{"formula": "Mg3WO2(OH)2S2", "sg": "P3m1", "xc": "DFT-r2SCAN", "high-frequency dielectric constant ε∞ (r2SCAN)": 5.63}
{"formula": "Cs₂SnBr₂F₂", "sg": "Pnma", "xc": "DFT-r2SCAN", "high-frequency dielectric constant ε∞ (r2SCAN)": 2.99}
{"formula": "AgGaSiTe₄", "sg": "I4̄", "xc": "DFT-r2SCAN", "high-frequency dielectric constant ε∞ (r2SCAN)": 8.95}
{"formula": "ordered Mg₀.₁₂₅Zn₀.₈₇₅Te", "sg": "F4̄3m", "xc": "DFT-r2SCAN", "high-frequency dielectric constant ε∞ (r2SCAN)": 7.44}
{"formula": "Hg₂GeTe₄", "sg": "Pc", "xc": "DFT-r2SCAN", "high-frequency dielectric constant ε∞ (r2SCAN)": 12.39}
{"formula": "chalcopyrite AgGaSe₂", "xc": "DFT-r2SCAN", "high-frequency dielectric constant ε∞ (r2SCAN)": 7.75, "lab value": "electronic permittivity 6.8 (chalcopyrite)"}
{"formula": "InGa3Se4", "sg": "P63mc", "xc": "DFT-r2SCAN", "high-frequency dielectric constant ε∞ (r2SCAN)": 6.97}
{"formula": "ZnBe₃Se₄", "sg": "P4̄m2", "xc": "DFT-r2SCAN", "high-frequency dielectric constant ε∞ (r2SCAN)": 5.77}
{"formula": "GeBrCl", "sg": "R3m", "xc": "DFT-r2SCAN", "high-frequency dielectric constant ε∞ (r2SCAN)": 4.75}
{"formula": "ZnBe₂Se₃", "sg": "P3m1", "xc": "DFT-r2SCAN", "high-frequency dielectric constant ε∞ (r2SCAN)": 5.82}
{"formula": "Cd4BeTe5", "sg": "I-4", "xc": "DFT-r2SCAN", "high-frequency dielectric constant ε∞ (r2SCAN)": 7.46}
{"formula": "Be₂B₂O₅", "sg": "Cmc2₁", "xc": "DFT-r2SCAN", "high-frequency dielectric constant ε∞ (r2SCAN)": 2.89}